Calculated properties

## Cl-doped amorphous In-Zn-O (one Cl_O, In:Zn = 1:5), mean over sites
DD-PBE0 results
remark: a learned potential made the glass; not checked against measurements; the sites that gave a value needn't be typical
reaction energy ΔE for V_O (charge 0) + ½Cl$_2$ → filled site (charge +1) with E$_F$ at the conduction band minimum (negative if favourable): -1.98 eV
reaction energy ΔE for V_O (charge +2) + ½Cl$_2$ → filled site (charge +1) with E$_F$ at the conduction band minimum (negative if favourable): -2.39 eV